First-principles data

When Pd2RhSc2Sn3Y (space group Amm2) is calculated with r2SCAN, the N(EF) with SOC is 0.34 per eV per atom.
We ran r2SCAN on GaPdPt14 (space group Amm2) and found that its N(EF) with SOC is 1.40 per eV per atom.
We ran r2SCAN+rVV10 on Au8Ba3Bi3 (space group C2/m) and found that its N(EF) with SOC is 0.34 per eV per atom.
When BiCoFeO5 (space group Pbam) is calculated with r2SCAN+U, the N(EF) with SOC is 0.17 per eV per atom.
When PdTiTe2 (space group P21/c) is calculated with r2SCAN+rVV10, the N(EF) with SOC is 0.13 per eV per atom.
When BaCaLa2Te4 (space group P2/m) is calculated with r2SCAN+rVV10, the N(EF) with SOC is 0.51 per eV per atom.
We ran r2SCAN on AuCoZn5 (space group P4/mmm) and found that its N(EF) with SOC is 0.35 per eV per atom.
When Bi2Ru2Y7 (space group Imm2) is calculated with r2SCAN, the N(EF) with SOC is 0.59 per eV per atom.
We ran r2SCAN on Ba2InIr3Sn4 (space group P-4m2) and found that its N(EF) with SOC is 0.67 per eV per atom.
When Pt3SSe4Y8 (space group R-3m) is calculated with r2SCAN, the N(EF) with SOC is 0.58 per eV per atom.
When GaHf4N2P (space group P-6m2) is calculated with r2SCAN, the N(EF) with SOC is 0.30 per eV per atom.
When Al8Hf3Rh4 (space group Fm-3m) is calculated with r2SCAN, the N(EF) with SOC is 0.27 per eV per atom and the E_coh (SOC) is 5.39 eV per atom.
We ran r2SCAN on N2OsSr2 (space group C2/m) and found that its N(EF) with SOC is 0.29 per eV per atom.
When Co2Sn2Ti (space group Pmmn) is calculated with r2SCAN, the N(EF) with SOC is 0.30 per eV per atom.
When Au2CuMn (space group I4/mmm) is calculated with r2SCAN, the N(EF) with SOC is 0.32 per eV per atom.
When PtTm3 (space group Pnma) is calculated with r2SCAN (remark: 4f levels left out), the N(EF) with SOC is 0.96 per eV per atom.
We ran r2SCAN+rVV10 on La4SeSiTe2 (space group P2/m) and found that its N(EF) with SOC is 0.44 per eV per atom.
We ran r2SCAN on Cu2GaPtSc4 (space group R-3m) and found that its N(EF) with SOC is 0.68 per eV per atom.
We ran r2SCAN on AgGa3La2Pt4 (space group P-4m2) and found that its N(EF) with SOC is 0.39 per eV per atom.
When HfZnSi (space group Pnma) is calculated with r2SCAN, the N(EF) with SOC is 0.14 per eV per atom and the E_coh (SOC) is 4.55 eV per atom.
We ran r2SCAN+rVV10 on Bi2CLa2Sc2 (space group I4/mmm) and found that its N(EF) with SOC is 0.61 per eV per atom.
When Mg2Ir3Zn6 (space group C2/m) is calculated with r2SCAN, the N(EF) with SOC is 0.37 per eV per atom and the E_coh (SOC) is 3.12 eV per atom.
When MgO10Pa4 (space group I4/m) is calculated with r2SCAN, the N(EF) with SOC is 0.61 per eV per atom.
We ran r2SCAN on BaIrZr (space group P4/nmm) and found that its N(EF) with SOC is 0.96 per eV per atom.
When Al4Au3Ca2Ga (space group P-4m2) is calculated with r2SCAN, the N(EF) with SOC is 0.41 per eV per atom.
When Au2PdSc4Zn (space group R-3m) is calculated with r2SCAN, the N(EF) with SOC is 0.57 per eV per atom.
We ran r2SCAN on Ag3Br2F6Pb (space group C2/m) and found that its N(EF) with SOC is 0.39 per eV per atom.
We ran r2SCAN on Ir2LaZn5 (space group Immm) and found that its N(EF) with SOC is 0.35 per eV per atom and its E_coh (SOC) is 3.38 eV per atom.
When B2 HfRh is calculated with r2SCAN, the N(EF) with SOC is 0.88 per eV per atom and the E_coh (SOC) is 6.52 eV per atom.
When Au4Er (space group I4/m) is calculated with r2SCAN, the N(EF) with SOC is 0.28 per eV per atom.
We ran r2SCAN+rVV10 on SbTe2 (space group Cmce) and found that its N(EF) with SOC is 0.50 per eV per atom.
We ran r2SCAN on Ce2MoN6Ta (space group P21/c) and found that its N(EF) with SOC is 0.44 per eV per atom.